Calculated properties

Sc4GaN5 in I-4m2 by PET-OMAD-S+D3(BJ) (machine-learned potential) -> mean atomic volume 13.3 Å³ per atom